DFT results

Calculations on a free-standing (-111) film of 6 cation layers cut from monoclinic (P21/c) Hf0.5Zr0.5O2 (Hf and Zr in alternate planes, with 2 H2O taken up on each face, doped with 1 Ge for Hf per 44 Å² cell, dopants in the outermost cation layer at the face with the higher vacuum level before doping) with r2SCAN on r2SCAN+rVV10 geometries (remark: not checked against measurements; includes a lasting rearrangement of the host; sensitive to the arrangement of H) yield a change on doping in the vacuum-level step (face with the higher vacuum level before doping minus face with the lower vacuum level before doping) of -0.43 eV. Calculations on a slab model of the tetragonal HfO$_{2}$ (101) surface (P42/nmc, free-standing, 6 cation layers) (indexed on a 3.6 × 3.6 × 5.2 Å cell, with 2 H2O taken up on each face, doped with 2 Al for Hf and 1 O vacancy per 45 Å² cell, dopants in the outermost cation layer at the face with the lower vacuum level before doping) with PBEsol on r2SCAN+rVV10 geometries (remark: not checked against measurements; includes the doped film's leaving its phase; sensitive to the arrangement of H) yield a change on doping in the vacuum-level step (face with the higher vacuum level before doping minus face with the lower vacuum level before doping) of 1.71 eV. With r2SCAN on r2SCAN+rVV10 geometries, we obtain for a free-standing (0001) film of 7 cation layers cut from wurtzite (P63mc) ZnO (2×2 cell, with 2 × (OH⁻ added on the positive face and H⁺ added on the negative face), doped with 2 N for O and 1 O vacancy per 36 Å² cell, dopants in the middle layers) (remark: not checked against measurements; unsure, as the film's gap is nearly or fully closed in r2SCAN+rVV10; sensitive to the arrangement of H; its sign can depend on which middle layer the dopants took) a change on doping in the vacuum-level step (polarization's positive face minus polarization's negative face) of 0.07 eV. With r2SCAN on r2SCAN+rVV10 geometries, we obtain for a freestanding HfO$_{2}$ membrane with (111) faces and 6 cation layers, derived from the polar oIII polymorph (Pca2_1) (polar axis c, with 1 × (OH⁻ added on the positive face and H⁺ added on the negative face), doped with 2 La for Hf and 1 O vacancy per 45 Å² cell, dopants in the middle layers) (remark: not checked against measurements; sensitive to the arrangement of H; its sign can depend on which middle layer the dopants took) a change on doping in the vacuum-level step (polarization's positive face minus polarization's negative face) of -0.03 eV. With LDA on r2SCAN+rVV10 geometries, we obtain for an isolated slab with 6 metal-atom layers built from bulk P21/c HfO$_{2}$ in the ($\bar{1}$11) orientation (with 2 H2O taken up on each face, doped with 2 Y for Hf and 1 O vacancy per 44 Å² cell, dopants in the second cation layer) (remark: not checked against measurements; sensitive to the arrangement of H) a change on doping in the vacuum-level step (face near the dopants minus far face) of -0.08 eV.